Calculated properties

Mo1 Nb6 Ti1 (Cmmm, No. 65)
functional: r²SCAN
Drude plasma energy ħΩ_p: 5.49 eV
√⟨v_F²⟩: 4.19 ×10⁵ m/s
λ × ρ_0: 7.60 ×10⁻¹⁶ Ω m²
minimum plasma energy ħω_p: 4.92 eV
Drude plasma energy (maximum over directions): 6.38 eV
electrical resistivity times electron mean free path (ρ·λ) for transport along the best axis: 5.39 ×10⁻¹⁶ Ω m²

Br2 Cs2 F4 Pd1 (I4/mmm, No. 139)
functional: r²SCAN+rVV10
Br quadrupolar coupling constant C_Q (absolute value): 441 MHz
Br NQR frequency ν_NQR (highest line): 221 MHz
EFG V_zz (F): 20.5 ×10²¹ V/m²
EFG asymmetry (F): 0.07

La1 Mg5 Sb4 (P-3m1, No. 164)
functional: r²SCAN+rVV10
ħω_p (intraband, unscreened): 2.57 eV
lowest principal unscreened plasma frequency: 0.78 eV
lowest plasmon energy: 0.91 eV
onset of interband transitions: 0.47 eV
width of the transparency window above the plasmon: 0.12 eV
α_s (opaque sample): 65 %

Co1 Mo1 Ti2 (P4/mmm, No. 123)
functional: r²SCAN
mean Ti Bader volume: 10.2 Å³
mean Mo Bader volume: 20.2 Å³
mean Co Bader volume: 17.5 Å³

Pd12CuIn3 (P4/mmm)
functional: r²SCAN
ratio of absorption cross-section to particle volume for a small sphere suspended in water at wavelengths of 400 to 700 nm: 19 μm²/μm³
ratio of absorption cross-section to particle volume for a small sphere suspended in water at wavelengths of 700 to 1350 nm: 4.8 μm²/μm³

CaMgIn2Cl6 (R-3)
functional: r²SCAN+rVV10
⟨q_Bader⟩(Ca): 1.59 e
⟨q_Bader⟩(Mg): 1.75 e
⟨q_Bader⟩(In): 0.82 e
⟨q_Bader⟩(Cl): -0.83 e

Ag1 In4 S8 Sn1 (R3m, No. 160)
functional: r²SCAN
DOS at E_F: 0.19 per eV per atom

Al4 Ba1 O8 Sr1 (P-31m, No. 162)
functional: r²SCAN
bulk elastic modulus: 105 GPa